Calculated properties

Task: estimate the DFT-HSE06 result for MnCoRuSn [Pmmm].
Answer: theoretical band gap 0.0 eV